DFT results

1. Ga5N2PSb2 (R3m), at 2.5 GPa: r2SCAN meta-GGA a-axis lattice constant 3.734 Å, unit-cell parameter c 47.28 Å, density 5.681 g/cm^3, average nearest-neighbour interatomic distance 2.183 Å, shortest P–neighbor distance in the first coordination shell 2.307 Å, longest P–X distance (X = first-shell neighbor) 2.310 Å
2. ZnCoRhTa (#216): WC lowest zone-center optical phonon frequency (negative if imaginary) 169.8 cm⁻¹
3. CuAu2Ge4 (#166): PET-OMat-S (machine-learned potential) C44 12.59 GPa, Poisson's ratio from the Hill-averaged bulk and shear moduli 0.413, longitudinal acoustic velocity (polycrystalline average) 3.471 km/s, aggregate shear-wave velocity V_S 1.333 km/s, Θ_D (elastic) 167.9 K
4. MnS6F2 (#12), alternating spin-up and spin-down (010) planes: DD-r2SCANH net magnetization 0.00 μ_B/atom
5. ReVZr2Ge2 (#115): DFT-LDA average volume per atom 16.2 Å^3/atom
6. InAlPSb (P2221): PET-MAD-S 1.6 (machine-learned potential) ΔE_f -0.32 eV per atom
7. Be3Cd3SeTe5 (P3m1): HSE06 hybrid DFT calculated bandgap 1.56 eV
8. VMo3Te8 (#25): rVV10 average volume per atom 26.4 Å^3/atom
9. Zn2BeMgSe4 (#121): GGA-PBEsol C13 51.36 GPa, C33 79.65 GPa, C44 38.33 GPa, Poisson's ratio from the Hill-averaged bulk and shear moduli 0.308, longitudinal acoustic velocity (polycrystalline average) 4.680 km/s, aggregate shear-wave velocity V_S 2.465 km/s
10. Sb3Ga3N5As (P3m1), at 3 GPa: DFT-LDA electronic density of states near the Fermi level (within about 0.4 eV) 0.230 states/eV per atom
11. InZnCuO3 (#156): optB88-vdW (remark: doubtful: it includes the strain energy of another functional's geometry) ΔE_f -1.22 eV per atom
12. NbHf3CN3 (#38), under biaxial strain of -0.5% in the (001) plane: GGA-PBEsol electronic density of states near the Fermi level (within about 0.2 eV) 0.295 states/eV per atom, strain energy 1.296 meV atom⁻¹, average in-plane stress (tensile positive) -3.590 GPa
13. Ir6Mn3CrNb2 (#12): PET-OMat-S (machine-learned potential) polycrystalline shear modulus in the Voigt-Reuss-Hill approximation 120.4 GPa, Young's modulus (Voigt–Reuss–Hill average) 298.3 GPa, Poisson's ratio from the Hill-averaged bulk and shear moduli 0.239, longitudinal acoustic velocity (polycrystalline average) 4.833 km/s, aggregate shear-wave velocity V_S 2.831 km/s, Θ_D (elastic) 384.7 K
14. Bi2S2Se (#166): r2SCAN+D3(BJ) density 6.883 g/cm^3, average nearest-neighbour interatomic distance 2.799 Å, a-axis lattice constant 4.063 Å, unit-cell parameter c 28.40 Å, average of the 3 shortest interatomic distances from the Bi site 2.733 Å
15. C6H6In2F2Se4 (P-1), at 1 GPa: r2SCAN+D4 average volume per atom 15.5 Å^3/atom
16. Mg3HfTi2Pd6 (Cmmm): HSE06 hybrid DFT calculated bandgap 0.00 eV